Computed values

Within r²SCAN, BaNbNO2 (space group P4mm, No. 99) is found to have a mean clamped-ion dielectric constant of 5.358 and a n∞ (orientational average) of 2.315.
Experimentally, unstrained C (diamond, Fd-3m) has an electronic permittivity of 5.7 (from n squared) and a refractive index of 2.42 (visible light). Within DFT-LDA, cubic diamond (carbon) (+1.5% biaxial strain in the (110) plane) is found to have a mean clamped-ion dielectric constant of 5.844 and a n∞ (orientational average) of 2.417.
BeHg2MgTe4 (space group I-4, No. 82) was studied in GGA-PBEsol (remark: doubtful), where its mean clamped-ion dielectric constant equals 10.02 and its n∞ (orientational average) equals 3.166.
InGa3Al2P6 (space group Pmm2, No. 25) was studied in GGA-PBEsol (remark: doubtful), where its mean clamped-ion dielectric constant equals 9.940, its mean phonon thermal conductivity κph at a temperature of 300 K equals 29.47 W m⁻¹ K⁻¹, its direction-averaged lattice contribution to the thermal conductivity at 300 K with every element isotopically pure equals 29.89 W m⁻¹ K⁻¹ and its n∞ (orientational average) equals 3.153.